First-principles data

Within MGGAC, a (11$\bar{2}$0)-oriented surface of CsRbO (R3m) (t$_{film}$ = 4.1 Å) is found to have an ionization energy of 1.71 eV.